| Crystal | Space group | Case | Method | Remark | Result |
|---|---|---|---|---|---|
| CuBSeS | I2_12_12_1 | - | r²SCAN | without LO-TO splitting | top optical phonon 632 cm⁻¹ |
| ZrPtGe | F-43m | - | r²SCAN | - | isochoric specific heat at 298 K 0.197 J/(g K) |
| ZnBeSe2 | P-4m2 | electron transport | r2SCAN with spin–orbit coupling | - | Seebeck coefficient at 900 K (doping 1e+18 per cm³) -620 μV/K; Seebeck coefficient at 900 K (doping 1e+19 per cm³) -425 μV/K; Seebeck coefficient at 900 K (doping 1e+20 per cm³) -250 μV/K; Seebeck coefficient at 900 K (doping 1e+21 per cm³) -120 μV/K |
| tungsten tetrachloride oxide | I4 | - | r2SCAN+rVV10 | - | spontaneous polarisation 27.1 μC/cm²; switching barrier upper bound 17.6 meV/atom; polar well depth upper bound 17.6 meV/atom; ideal switching field upper bound 7.3 MV/cm; non-polar reference's energy above the crystal 17.6 meV/atom |
| CuI | P-3m1 | - | r2SCAN+rVV10 | - | mean on site force constant (Cu) 43 N/m; mean on site force constant (I) 82 N/m |
| MgHg2Se3 | Imm2 | electron transport | r2SCAN with spin–orbit coupling | The undoped crystal's own electrons and holes change the coefficient by 10 μV/K or more up to 10¹⁸ per cm³ at 900 K, and the second set's often at heavier doping and lower temperature too. Those values hang on the gap, and on giving electrons and holes the same relaxation time. r2SCAN usually makes a gap too narrow. HSE06 gives these bands a gap of 0.88 eV | Seebeck coefficient at 900 K (doping 1e+18 per cm³) -224 μV/K; Seebeck coefficient at 900 K (doping 1e+19 per cm³) -151 μV/K |
| NdCrGe3 | P6_3/mmc | - | r²SCAN | - | rms displacement at 298 K (Nd, c) 0.100 Å; rms displacement at 298 K (Nd, perpendicular to c) 0.091 Å; rms displacement at 298 K (Cr, c) 0.078 Å; rms displacement at 298 K (Cr, perpendicular to c) 0.082 Å; rms displacement at 298 K (Ge, c) 0.095 Å; rms displacement at 298 K (Ge, perpendicular to c) 0.078 Å |
| Be2GeSiP4 | I-4 | electron transport | HSE06 with spin–orbit coupling | - | Seebeck coefficient at 300 K (doping 1e+18 per cm³) -361 μV/K; Seebeck coefficient at 300 K (doping 1e+19 per cm³) -177 μV/K; Seebeck coefficient at 300 K (doping 1e+20 per cm³) -61 μV/K; Seebeck coefficient at 300 K (doping 1e+21 per cm³) -39 μV/K |